{"formula": "Mg4Ca2Se3S3", "sg": "P2/c, no. 13", "case": "superlattice with a 2 + 2 repeat", "xc": "SCAN", "mean atomic volume [Å³ per atom]": 20.6}
{"formula": "Pb3In3Ir4", "sg": "P2/m, no. 10", "case": "superlattice with a 1 + 1 repeat", "xc": "PET-OMAD-S (machine-learned potential)", "modulus of rigidity (Hill average) [GPa]": 38.00, "VRH Young's modulus [GPa]": 103.6, "ν_H": 0.363, "polycrystalline longitudinal sound velocity [km/s]": 3.539, "polycrystalline transverse sound velocity [km/s]": 1.640, "θ_D from elastic constants [K]": 201.3}
{"formula": "CoPt2Mo", "sg": "Cmcm, no. 63", "xc": "GGA-PBEsol", "mean atomic volume [Å³ per atom]": 13.8}
{"formula": "Mo2CrTiC2N2", "sg": "P-3m1, no. 164", "case": "superlattice with a 2 + 2 repeat", "xc": "GGA-PBEsol", "formation enthalpy [eV per atom]": -0.50}
{"formula": "SnAg3", "sg": "Imm2, no. 44", "xc": "r²SCAN", "density of electronic states g(E) within roughly 0.4 eV on either side of the Fermi level [states/eV per atom]": 0.273}
{"formula": "SnPtO", "sg": "Pca2_1, no. 29", "xc": "HSE06", "mean atomic volume [Å³ per atom]": 16.0}
{"formula": "Al2SbAs", "sg": "P-3m1, no. 164", "case": "superlattice with a 2 + 2 repeat", "xc": "r²SCAN", "θ_D from elastic constants [K]": 289.5}
{"formula": "AuCsSeS", "sg": "P2/m, no. 10", "case": "superlattice with a 4 + 4 repeat", "xc": "MACE-MPA-0 (machine-learned potential)", "modulus of rigidity (Hill average) [GPa]": 7.57, "VRH Young's modulus [GPa]": 20.06, "ν_H": 0.324, "polycrystalline longitudinal sound velocity [km/s]": 2.306, "polycrystalline transverse sound velocity [km/s]": 1.176, "θ_D from elastic constants [K]": 121.8}
{"formula": "Cu4RhTi", "sg": "F-43m, no. 216", "xc": "r²SCAN+rVV10", "mean atomic volume [Å³ per atom]": 12.4}
{"formula": "CoWTiNb", "sg": "P4mm, no. 99", "xc": "r²SCAN", "density of electronic states g(E) within roughly 0.4 eV on either side of the Fermi level [states/eV per atom]": 0.843}
{"formula": "SnGeTe2", "case": "sheet, two layers, parallel, Sn over Te", "xc": "r²SCAN+rVV10", "lattice parameter along the a axis [angstrom]": 4.121, "⟨d_NN⟩ [angstrom]": 2.850, "separation of the outermost nuclei along the surface normal [angstrom]": 15.00, "centre-to-centre interlayer spacing [angstrom]": 9.539}
{"formula": "Cu3NiPt2Pd2", "sg": "P4/mmm, no. 123", "case": "superlattice with a 2 + 2 repeat", "xc": "EAM (force field)", "elastic tensor component C44 [GPa]": 77.52, "ν_H": 0.367, "polycrystalline longitudinal sound velocity [km/s]": 4.155, "polycrystalline transverse sound velocity [km/s]": 1.902, "θ_D from elastic constants [K]": 271.2}